First-principles data

Task: estimate the DFT-PBEsol result for VCu8 (I4/mmm) (+4.5% uniaxial strain along [001], other dimensions held) (remark: not the ground state).
Answer: mean NN distance 2.521 Å, shortest Cu–X distance (X in the first shell) 2.507 Å and longest Cu bond length in the first coordination shell 2.621 Å

Task: estimate the DFT-PBEsol result for SrTaNO2 (Pmc21, No. 26) (remark: doubtful: two programs disagree under PBEsol).
Answer: reflectance at 589 nm 23.57 % and k at 193 nm 1.193

Q: What does EAM (force field) give for Fe5CoNi4 (Cmmm, No. 65)?
A: The volume per atom is 11.3 Å3/atom.

Task: estimate the DFT-PBEsol result for Zr5Ge3 (P63/mcm, No. 193).
Answer: volume per atom 19.3 Å3/atom

Task: estimate the PET-MAD-S 1.6 (machine-learned potential) result for ScPd6Pb2 (P-62m, No. 189).
Answer: bulk modulus K 111 GPa

Q: What does DFT-HSE06 give for BaCa2Al (Cmcm, No. 63) (lattice fixed to that of BaCa2Sn)?
A: The elastic-constant Debye temperature TD is 180.9 K.

Task: estimate the MS-PBEl result for CsInBiH (P3m1, No. 156) ((0001)-plane biaxial strain: +2%).
Answer: E_strain 3.896 meV/atom and average of the two in-plane principal stresses (tension taken as positive) 0.959 GPa

Q: What does DFT-r2SCAN give for BeAg2PbS4 (I-42m)?
A: The bulk modulus K is 63 GPa.